Computed values

HSE06 predicts that the vacancy–N complex (V_Ga–N_P) in 3C-GaP (charge -1, spin 1, about C3v symmetry, nucleus: P with 4 Ga at 2.36 to 2.39 Å, 3.93 Å from the atom with the most spin, mean of 6 alike) (remark: the isotropic part lacks core polarization) has an eigenvalue of A(³¹P) closest to zero of 6.93 MHz, an intermediate-magnitude principal value of the ³¹P hyperfine tensor of 7.27 MHz and a strongest principal phosphorus-31 hyperfine coupling of 30.4 MHz.